First-principles data

Crystal	Symmetry	System	Theory	Remark	Result
amorphous Ga2O3	-	Ga atom (bonded to 5 O at 1.85 to 2.04 Å), defect-free, quenched sample 6	LAK on r²SCAN geometries	such values missed their lab check; a learned potential made the glass; the sign means little, as η is near 1	C_Q (e²qQ/h) of ⁷¹Ga -31.5 MHz
cubic ZnS (F-43m) with I on 3.12% of the S sites (8.0×10²⁰ cm⁻³)	-	periodic array of neutral dopants, at the undoped r2SCAN lattice, no spin-orbit coupling	LAK on r²SCAN geometries	not checked against measurements	M_rms·V_cell for dopant scattering of electrons (q = 0.58 Å⁻¹, states 1.17 eV from E_c) 72 eV Å³
Pt(CH3)2Cp adsorbed on Pt(111)	-	-	optB88-vdW//rev-vdW-DF2	the same calculation in rev-vdW-DF2 missed its lab check; an adsorbate's ring lies on the surface, and has nearly left its metal	reaction energy of formation from solid platinum, gaseous CH₄ and gaseous H₂ 5.70 eV
calcium-doped tetragonal HfO₂ (space group P42/nmc) with Ca on 6.25% of its cation sites and compensating vacancies on 3.12% of its O sites	-	in-plane lattice fixed to the polar phase's (001) plane at -2% biaxial strain, most stable orientation of this phase, one Hf₃₀Ca₂O₆₂ special quasirandom structure	r²SCAN+rVV10	the tetragonal cell is distorted, and is tetragonal only on average	d_mean(Ca), bond length 2.370 angstrom; d_mean(O), bond length 2.126 angstrom
Co(0001) (clean surface)	-	ordered monolayer of the phosphonic acid C12H11O3P (R-PO(OH)2 → RPO3H* + ½ H2, R = biphenyl-4-yl), surface density 3.81 molecules per nm², 2 in each cell	rev-vdW-DF2	this kind of calculation missed its lab check	monolayer height, measured from the uncoated surface's highest atom to the molecules' highest atom with H omitted 11.2 angstrom
free-standing Hf₀.₅Zr₀.₅O₂ slab (parent phase: antipolar orthorhombic Pbca, orientation: (010), cation layers: 4)	-	10.0 x 5.2 x 5.1 Å reference cell for hkl, interleaved Hf and Zr planes, uncovered surfaces	HSE06 on r²SCAN+rVV10 geometries	not checked against measurements; it may have no barrier to the lower form; only metastable	E_surf (mean of both faces) 1.60 J/m^2; energy with respect to the bulk monoclinic (P21/c) phase 690.8 meV per cation; abs(E_vac(top face) − E_vac(bottom face)) 0.02 eV
low-density non-crystalline InGaZnO₄ (mass density 5.24 g/cm³)	-	O atom (of a hydroxyl; neighbours Zn at 2.03 Å (which has 4 O), Zn at 2.12 Å (5 O), In at 2.37 Å (5 O); H at 0.968 Å; 0.97 Å from the defect) at interstitial H (charge -1; as a hydroxyl; nearest metals Zn at 2.5 Å, Zn at 2.6 Å, In at 2.8 Å, Ga at 2.9 Å and Zn at 3.1 Å)	DFT (r2SCAN)	not checked against measurements; a learned potential made the glass; the structure isn't a minimum in HSE06; metals trap two of the electrons, and in HSE06 such forms are almost never as stable as charge +1; without the cell's charged background, about 0.2 eV higher per unit of positive charge; with the core hole its sign may differ	O 1s binding energy shift in the initial-state approximation, relative to the O mean in the pristine film 1.01 eV; defect-induced initial-state shift in the O 1s binding energy of the same atom 1.19 eV
monoclinic hafnium(IV) oxide	-	Ti_Hf-Si_Hf, charge 0, atom: Ti with 6 O at 1.83 to 2.28 Å, part of the defect	HSE06 ΔSCF on r²SCAN geometries	such values missed their lab check, which had only other elements	Ti 2p binding energy minus that of titanium substituting for hafnium in charge state 0 -0.17 eV
cubic gallium monophosphide	-	point defect Hg_Ga, charge 0, spin 1/2, about Cs symmetry, nucleus: P with 3 Ga at 2.33 to 2.34 Å and 1 Hg at 2.54 Å, with the most spin	PBEsol on HSE06 geometries	probably depends on the cell's size; sensitive to the k-mesh	Voronoi atomic spin population ρ 0.115 electrons
N-decorated O vacancy near the interface of amorphous SiO₂ on amorphous InGaZnO₄ (interface model 2)	-	at a depth of 1.2 Å in amorphous InGaZnO₄ from interface 1	DFT (r2SCAN)	one site in one model; shallow levels aren't counted; the defect moves or rebonds away from this site; includes a wider rearrangement of the stack; a more oxidized form may be more stable; its depth differs with its charge	stable defect charge at E_F − E_V = 0, with E_V that of a-InGaZnO₄ 5 e
amorphous In-Ga oxide (In:Ga = 1:5)	-	O atom (bonded to 3 Ga; 2.72 Å from the defect) at interstitial H (charge -1; as H on metal; nearest metals Ga at 1.5 Å, Ga at 2.2 Å, Ga at 2.6 Å, Ga at 3.2 Å and Ga at 3.3 Å)	LAK on r²SCAN geometries	such values missed their lab check; a learned potential made the glass; usually not the lowest form at this charge	¹⁷O NMR quadrupolar coupling parameter C_Q 4.49 MHz
4H-carborundum	-	v_C-P_C, hexagonal–hexagonal C site pair, spin magnetic moment per defect of 1 μB at charge 0 and 0 μB at charge -1	DD-r²SCAN + one-dimensional multiphonon theory with HSE06 coupling	one charge is never the lowest (negative U); the carrier changes its orbital on the way; from an extrapolated curve; other routes probably dominate; such values missed their lab check badly, and real capture can be far faster	hole capture cross-section σ_p at 300 K via direct multiphonon emission, defect charge q = -1 before capture 6.5e-23 cm²
monolayer of MoS2, then modified (S replaced by Cl: 2.9 per nm²)	-	recoil ejection of Mo from the surface, kick along the outward normal to the Mo atom, which has 4 Mo-S and 2 Mo-Cl bonds to the surface and lies 1.90 Å below the highest atom, 1.40 nm² cell at 0 K, one trajectory after a recoil of 12.14 eV, the departing fragment being the kicked atoms with any ligands that hung on them, less any that have broken away	r²SCAN molecular dynamics	-	greatest force pulling the departing fragment back 10.66 eV/Å; height gained by the departing fragment at the maximum pull-back force 0.68 angstrom
iodine transfer from adsorbed SiHI₂ to the Si-terminated HfSi(210) surface (b < c < a setting) to form adsorbed SiHI	-	-	harmonic transition-state theory on r²SCAN+rVV10//rev-vdW-DF2	the same calculation in rev-vdW-DF2 missed its lab check on barriers; an adsorbate has partly split	log10(k_f/s⁻¹) at 200 °C 11.2; log10(k_f/s⁻¹) at 300 °C 11.4; log10(k_f/s⁻¹) at 400 °C 11.5
amorphous phase of Ni₆₀Al₁₅N₂₅	-	melt-and-quench model, FM starting guess for the moments	r²SCAN on PBEsol geometries	some light atoms bonded to each other; this functional tends to overestimate metals' moments; a learned potential made the glass	average size of the atomic magnetic moments 0.02 μB; largest local magnetic moment magnitude 0.48 μB
free-standing (111) slab of monoclinic (P21/c) ZrO₂ with 6 cation layers	-	bare, 1 Si_Zr per 49 Å² cell, dopants in the second cation layer	r²SCAN+rVV10	not checked against measurements	mean effective coordination number (ECoN) of Si 4.0; average bond length d_avg at the Si site 1.653 angstrom; mean net atomic charge of Si from Bader analysis 3.20 e; average change in bond vectors far from the dopants 0.04 angstrom
TiSi2	Cmcm	W on Si's site, the lowest of the inequivalent sites	optB86b-vdW on r²SCAN geometries	not checked against measurements	W impurity formation energy, referenced to bulk W and bulk Si 1.80 eV
C vacancy with added 4 H near the interface of nitrided SiO2 on the polar faces of 4H-SiC	-	3.8 Å into 4H-SiC from interface 1, Si face (0001) of 4H-SiC against nitrided SiO₂	hybrid DFT (HSE06)	one site in one model; not checked against measurements	passivation reaction energy E_r w.r.t. H₂ molecules, with the Fermi energy at the centre of the 4H-SiC band gap (negative values exothermic) -0.39 eV
Nb on W's site beside O on Se's site in free-standing monolayer 2H-WSe2	-	-	hybrid DFT (HSE06)	-	q at E_F = E_VBM + E_g/2 -1 e; largest stable q (signed) 0.00 e; minimum stable charge state -1 e
H₂* → 2 H* on Al/Ir-terminated IrAl(110) with 4.9 I atoms per nm² preadsorbed	-	slab area 1.02 × 10⁻¹⁴ cm² per cell	RPBE//rev-vdW-DF2	it may split as it lands	intrinsic activation energy of the surface step, from the adsorbed reactant 1.29 eV
In-Zn-O in the amorphous phase (In:Zn at. ratio 5:1)	-	In atom (neighbours O at 2.10, 2.12, 2.13, 2.14 and 2.37 Å; nearest metal In at 3.11 Å; 2.0 Å from the defect) with the most spin in its sphere at an O vacancy with one H 3.6 Å away (charge 0; as H on metal; the missing O was bonded to 4 In; the metals nearest to the vacant site are In at 2.0 Å, In at 2.2 Å, In at 2.4 Å, In at 2.5 Å and In at 3.5 Å)	DFT (r2SCAN)	a learned potential made the glass; it may ionize in a larger cell; this form is never the stable one in HSE06	s-orbital spin population in the atom's PAW sphere 0.045 electrons; p contribution to the atom's net spin in its projector augmented-wave (PAW) sphere 0.036 electrons; d component of the site-projected spin magnetisation (PAW sphere) 0.010 electrons
HCOOH(a) → HCO(a) + OH(a) on Mo(110) precovered with 1.8 × 10¹⁴ CH₂CHCHCH₂/cm²	-	slab area 1.12 × 10⁻¹⁴ cm² per cell	RPBE//rev-vdW-DF2	not checked against measurements; the layer has a lower arrangement that the search missed	energy of reaction with all species adsorbed separately -1.36 eV
an O vacancy near the interface of orthorhombic Hf0.5Zr0.5O2(100) on amorphous Al2O3	-	5.9 Å into the orthorhombic Hf0.5Zr0.5O2 from interface 1, at a site bonded to 1 Hf + 2 Zr	hybrid DFT (HSE06)	one site in one model; this method missed its lab check	isotropic Zr-91 hyperfine coupling constant of the atom with the largest spin density, charge state +1 -113.3 MHz
amorphous InGaZnO_x (In/Ga/Zn molar ratio 2/1/2)	-	O atom (of a hydroxyl; neighbours Zn at 2.06 Å (which has 4 O), In at 2.17 Å (6 O), In at 2.36 Å (4 O); H at 0.993 Å; 0.99 Å from the defect) at interstitial H (charge -1; as a hydroxyl; nearest metals In at 2.6 Å, Zn at 2.6 Å, Zn at 2.6 Å, In at 2.7 Å and In at 2.8 Å)	r²SCAN ΔSCF	a learned potential made the glass; it may ionize in a larger cell; metals trap two of the electrons, and in HSE06 such forms are almost never as stable as charge +1; without the cell's charged background, about 0.2 eV higher per unit of positive charge	O 1s binding energy relative to the average for oxygen in the defect-free film 0.86 eV